First-principles data

## ordered Ba0.25Sr0.75Se0.25Te0.75 [Amm2, No. 38], biaxial ε∥ = -2%, (010) plane
TPSSh results
theoretical smallest direct gap: 2.239 eV